According to HSE, a Bi_{Si}-Te_{Si} pair in diamond cubic elemental silicon [Fd-3m] (charge 0, spin 1/2, about C3v symmetry, nucleus: Si with 4 Si at 2.35 to 2.36 Å, 5.72 Å from the atom with the most spin, mean of 6 alike) (remark: probably depends on the cell's size) has a net spin on the atom (in its Voronoi cell) of 0.006 electrons, a net s spin on the atom (in its PAW sphere) of 0.002 electrons and a net p spin on the atom (in its PAW sphere) of 0.001 electrons.

At the DD-PBE0 on HSE06 geometries level, Y on La's site next to a vacancy of O in hexagonal La2O3 [P-3m1] (charge +1, spin 1/2, on the O site with 6 La at a mean 2.73 Å, about Cs symmetry, nucleus: La with 7 O at 2.35 to 2.74 Å, 7.33 Å from the atom with the most spin) shows a net spin on the atom (in its Voronoi cell) of 0.001 electrons.

According to DD-PBE0 on HSE06 geometries, a Mg_{Si}-P_{Si} pair in beta-trisilicon tetranitride (charge +1, spin 1, about C1 symmetry, nucleus: Si with 4 N at 1.71 to 1.74 Å, 1.74 Å from the atom with the most spin) has a net spin on the atom (in its Voronoi cell) of 0.005 electrons.

At the PBEsol on HSE06 geometries level, Hf on Y's site next to a vacancy of Y in cubic Y2O3 [Ia-3] (charge -1, spin 1/2, on the Y site with 6 O at a mean 2.28 Å and the Y site with 6 O at a mean 2.28 Å, about C1 symmetry, nucleus: Y with 6 O at 2.11 to 2.40 Å, 2.4 Å from the atom with the most spin) (remark: this charge is never the stable one) shows a net spin on the atom (in its Voronoi cell) of -0.006 electrons.

At the DD-PBE0 on HSE06 geometries level, Ge on Si's site next to Sn on Si's site in α-quartz SiO2 [P3221] (charge -1, spin 1/2, about C1 symmetry, nucleus: Si with 4 O at 1.58 to 1.63 Å, 3.34 Å from the atom with the most spin) (remark: a lower, rearranged state exists) shows a net spin on the atom (in its Voronoi cell) of 0.003 electrons.

According to r2SCAN on HSE06 geometries, a Sc_{Hf}-Ti_{Hf} pair in hafnium zirconate (HfZrO4) [Pc] (polar orthorhombic phase, Hf and Zr in alternate (001) planes, charge 0, spin 1/2, about C1 symmetry, nucleus: O with 1 Ti at 1.86 Å, 1 Zr at 2.26 Å and 1 Hf at 2.41 Å, 2.4 Å from the atom with the most spin) (remark: a lower, rearranged state exists) has a net spin on the atom (in its Voronoi cell) of 0.190 electrons.

At the PBEsol on HSE06 geometries level, F on O's site next to F on O's site in monoclinic ZrO2 [P21/c] (charge +1, spin 1/2, on the O site with 3 Zr at a mean 2.09 Å and the O site with 3 Zr at a mean 2.09 Å, about C1 symmetry, nucleus: Zr with 7 O at 2.05 to 2.25 Å, 3.34 Å from the atom with the most spin) shows a net spin on the atom (in its Voronoi cell) of 0.043 electrons.

According to HSE, Nb_{Al} in alpha-aluminium oxide (charge +1, spin 1/2, about C1 symmetry, nucleus: Nb with 6 O at 1.90 to 2.09 Å, part of the defect and with the most spin) has a net spin on the atom (in its Voronoi cell) of 0.766 electrons, a net s spin on the atom (in its PAW sphere) of 0.006 electrons, a net p spin on the atom (in its PAW sphere) of 0.007 electrons and a net d spin on the atom (in its PAW sphere) of 0.771 electrons.

According to PBEsol on HSE06 geometries, Tc_{Si} in 4H-carborundum (4H polytype, charge 0, spin 1/2, on the quasi-cubic site of Si, about C1 symmetry, nucleus: Si with 4 C at 1.88 to 1.90 Å, 3.04 Å from the atom with the most spin) has a net spin on the atom (in its Voronoi cell) of 0.010 electrons.

At the r2SCAN on HSE06 geometries level, a Be_{C}-N_{C} pair in carbon (C) [Fd-3m] (charge +1, spin 1, about C3v symmetry, nucleus: C with 4 C at 1.53 to 1.55 Å, 2.42 Å from the atom with the most spin, mean of 3 alike) shows a net spin on the atom (in its Voronoi cell) of 0.029 electrons.

According to r2SCAN on HSE06 geometries, a Ti_{Hf}-Y_{Hf} pair in hafnium dioxide (HfO2) [Pca21] (charge 0, spin 1/2, about C1 symmetry, nucleus: Hf with 7 O at 2.03 to 2.25 Å, 2.25 Å from the atom with the most spin) (remark: a lower, rearranged state exists; the electron may be partly the host's own) has a net spin on the atom (in its Voronoi cell) of -0.005 electrons.

At the PBEsol on HSE06 geometries level, a F_{O}-v_{O} pair in hafnon (hafnium orthosilicate) (charge -2, spin 1/2, about Cs symmetry, nucleus: Hf with 7 O at 2.20 to 2.72 Å and 1 Si at 2.51 Å, with the most spin) shows a net spin on the atom (in its Voronoi cell) of 0.382 electrons.

At the PBEsol on HSE06 geometries level, interstitial vanadium (V, which isn't a vacancy) in diamond-cubic Ge [Fd-3m] (at the measured lattice, charge +1, spin 2, about Td symmetry, nucleus: Ge with 4 Ge at 2.45 Å, 4.71 Å from the atom with the most spin, mean of 12 alike) (remark: not a gapped ground state in this method) shows a net spin on the atom (in its Voronoi cell) of 0.004 electrons.

At the r2SCAN on HSE06 geometries level, Au_{Sn} in rutile stannic oxide (charge 0, spin 1/2, about C2h symmetry, nucleus: Au with 6 O at 2.01 to 2.20 Å, part of the defect and with the most spin) shows a net spin on the atom (in its Voronoi cell) of 0.412 electrons.

At the r2SCAN on HSE06 geometries level, Hg on Si's site in zinc-blende SiGe [F-43m] (an ordered alloy, charge 0, spin 1, about C3v symmetry, nucleus: Hg with 4 Ge at 2.49 to 2.59 Å, part of the defect, 2.59 Å from the atom with the most spin) (remark: the ground state is unsure) shows a net spin on the atom (in its Voronoi cell) of 0.205 electrons.

According to PBEsol on HSE06 geometries, Ru_{Ga} in wurtzite gallium(III) nitride (charge +2, spin 1/2, about Cs symmetry, nucleus: Ru with 4 N at 1.88 to 1.93 Å, part of the defect and with the most spin) has a net spin on the atom (in its Voronoi cell) of 0.550 electrons.

According to PBEsol on HSE06 geometries, Mg on Ga's site next to N on O's site in beta-Ga2O3 [C2/m] (charge +3, spin 1/2, on the O site with 3 Ga at a mean 1.91 Å and the Ga site with 6 O at a mean 2.00 Å, about C1 symmetry, nucleus: Mg with 5 O at 1.93 to 2.17 Å, part of the defect, 2.62 Å from the atom with the most spin) has a net spin on the atom (in its Voronoi cell) of 0.008 electrons.

According to HSE, Co_{Mg} in magnesia (MgO) [Fm-3m] (charge +2, spin 1/2, about D3d symmetry, nucleus: Co with 6 O at 1.92 Å, part of the defect and with the most spin) has a net spin on the atom (in its Voronoi cell) of 1.187 electrons, a net s spin on the atom (in its PAW sphere) of 0.009 electrons, a net p spin on the atom (in its PAW sphere) of 0.020 electrons and a net d spin on the atom (in its PAW sphere) of 1.157 electrons.

According to PBEsol on HSE06 geometries, Si_{P} in zincblende gallium(III) phosphide (charge 0, spin 1/2, about Cs symmetry, nucleus: P with 4 Ga at 2.36 to 2.37 Å, 3.88 Å from the atom with the most spin, mean of 2 alike) (remark: probably depends on the cell's size; sensitive to the k-mesh) has a net spin on the atom (in its Voronoi cell) of 0.037 electrons.

At the PBEsol on HSE06 geometries level, Mg on Ga's site next to a vacancy of As in zinc-blende GaAs [F-43m] (charge +1, spin 1/2, about C3v symmetry, nucleus: Ga with 3 As at 2.42 to 2.43 Å, with the most spin, mean of 3 alike) (remark: this charge is never the stable one; not fully relaxed) shows a net spin on the atom (in its Voronoi cell) of 0.168 electrons.

At the HSE level, a vanadium-for-Al substitution in w-aluminium nitride (charge +1, spin 1/2, about Cs symmetry, nucleus: V with 4 N at 1.87 to 1.91 Å, part of the defect and with the most spin) (remark: sensitive to the k-mesh) shows a net spin on the atom (in its Voronoi cell) of 0.968 electrons, a net s spin on the atom (in its PAW sphere) of 0.007 electrons, a net p spin on the atom (in its PAW sphere) of 0.003 electrons and a net d spin on the atom (in its PAW sphere) of 0.953 electrons.

According to HSE, Au on In's site in zinc-blende InP [F-43m] (charge +1, spin 3/2, about Td symmetry, nucleus: P with 1 Au at 2.45 Å and 3 In at 2.58 Å, 2.45 Å from the atom with the most spin, mean of 4 alike) (remark: the ground state is unsure) has a net spin on the atom (in its Voronoi cell) of 0.356 electrons, a net s spin on the atom (in its PAW sphere) of 0.011 electrons, a net p spin on the atom (in its PAW sphere) of 0.192 electrons and a net d spin on the atom (in its PAW sphere) of 0.003 electrons.